Computed values

At the hybrid DFT (HSE06) level, Si-site C near the boundary between SiO$_{2}$ and polar-face 4H-SiC (d = 3.8 Å into 4H-SiC, interface 2: SiO$_{2}$/C-face 4H-SiC(000$\bar{1}$)) (remark: one site in one model; shallow levels aren't counted) shows a lowest-energy charge state throughout the 4H-SiC gap of 0.00 e.